Computed values

| formula | space group | method | remark | enthalpy of mixing ΔH_mix from the F4̄3m end members AgNi₄Sn and AgPd₄Sn [meV atom⁻¹] |
|---|---|---|---|---|
| AgNi₃PdSn intermetallic | R3m | DFT-PBEsol | doubtful: the cell and its end members may not have kept one structure | -0.428 |